Calculated properties

Tb$_2$Pt$_9$Ge$_3$ (100) (C2/c, no. 15) by r2SCAN => specific surface energy 1.4 J m⁻²
orthorhombic LaInO$_3$ (120) (Pnma, no. 62) by r2SCAN => specific surface energy 1.3 J m⁻²
MnFe$_4$ (117) (Fmmm, no. 69) by r2SCAN => specific surface energy 2.3 J m⁻²
LiNdS$_2$ (111) (P2$_1$/c, no. 14) by r²SCAN+rVV10 (remark: perhaps lowered by a distortion) => specific surface energy 0.8 J m⁻²
Ra$_4$HfO$_6$ (10$\bar{1}$0) (R$\bar{3}$c, no. 167) by r2SCAN => specific surface energy 0.8 J m⁻²
HfTaSe$_4$ (100) (C2/m, no. 12) by vdW-DF-cx => specific surface energy 0.2 J m⁻²
Ag$_4$Hg$_3$Sn$_2$Se$_9$ (1$\bar{1}$0) (P1, no. 1) by r2SCAN => specific surface energy 0.2 J m⁻²
Ag$_2$CdGeTeS$_3$ (111) (Cm, no. 8) by r²SCAN+rVV10 => specific surface energy 0.5 J m⁻²
Zn$_3$Ga$_2$Se$_6$ (10$\bar{2}$) (C2, no. 5) by r2SCAN => specific surface energy 0.4 J m⁻²
RbSnTe3 (P-1), (110) surface by r²SCAN+rVV10 => specific surface energy 0.2 J m⁻²
Zr$_3$Rh$_4$Ga$_8$ (210) (Fm$\bar{3}$m, no. 225) by r2SCAN => specific surface energy 1.6 J m⁻²
Ni$_7$PdSi$_8$ (11$\bar{2}$) (P$\bar{1}$, no. 2), without spin polarization by PBEsol => specific surface energy 1.9 J m⁻²
ThHf$_2$N$_3$ (10$\bar{1}$1) (P$\bar{3}$m1, no. 164) by r2SCAN => specific surface energy 1.8 J m⁻²
K$_6$MnTe$_4$ (11$\bar{2}$0) (P6$_3$mc, no. 186) by r²SCAN+rVV10 => specific surface energy 0.3 J m⁻²
Zr9C4O2 (C2/m), (100) surface by r2SCAN => specific surface energy 2.0 J m⁻²
WRu7 (P-6m2), (10-12) surface by r2SCAN => specific surface energy 3.2 J m⁻²